Within r²SCAN+rVV10, CsC6 in R-3m, No. 166 is found to have a formation enthalpy of -0.09 eV atom⁻¹.
Cu5Te4 in R-3m, No. 166 was studied in r²SCAN+rVV10, where its volumetric mass density equals 7.15 g cm⁻³, its formation energy with respect to competing phases equals 59 meV atom⁻¹, its E_coh equals 3.43 eV atom⁻¹ and its density of states at the Fermi energy equals 0.54 per eV per atom.